Computed values

crystal	space group	system	method	remark	result
tetragonal CsMnAs	P4/nmm, no. 129	substitutional Sb on the Mn site (Sb_Mn), 1 in 8	SOGGA11	doubtful: it includes the strain energy of another functional's geometry	substitution energy 1.6 eV
rhombohedral ScRh₃Si₇	R3̄c, no. 167	-	HSEsol	-	density of states within about 0.4 eV of the Fermi level 0.135 states/eV per atom
Cu₂TiTe₃	-	substitutional I on the Te site (I_Te) (next to 3 Cu and 2 Ti) in a sheet, 16.7% I	DFT (PBEsol)	doubtful	work function 3.9 eV
RbKSb2S4	C2	-	DFT (PBEsol)	-	formation energy -0.7 eV per atom
orthorhombic HfPd₆Zn₅	Cmmm, no. 65	(010) slab, 6.0 Å film	r2SCAN+SOC	-	work function 4.5 eV
cubic Ca₂NH	Fd3̄m, no. 227	neutral Ca monovacancy (V_Ca), 32-atom cell, from the pure elements	DFT-LDA	doubtful: it includes the strain energy of another functional's geometry	formation energy 5.6 eV
BeCd2SeTe2	Imm2	-	DFT (PBEsol)	-	volume 28 Å³ per atom
tetragonal HgCd₂	I4/mmm, no. 139	-	HSE06 hybrid DFT	-	density of states within about 0.2 eV of the Fermi level 0.248 states/eV per atom; mean Fermi velocity 14.57 10⁵ m/s
tetragonal VOF	P4₁2₁2, no. 92	(001) slab, 12.1 Å film	HISS	doubtful: it includes the strain energy of another functional's geometry	surface energy 1.6 J/m²
tetragonal PtNi₅	P4/mmm, no. 123	(110) slab, 5.5 Å film	MEAM (force field)	-	surface energy 1.9 J/m²
orthorhombic CaVO₃	-	(100) slab, 5.3 Å film	HSE06 hybrid DFT	-	density of states within about 0.4 eV of the Fermi level 0.238 states/eV per atom
tetragonal LaCu₂GaSn	P4/nmm, no. 129	-	SevenNet-0 (machine-learned potential)	without LO-TO splitting	highest zone-center phonon frequency 190 cm⁻¹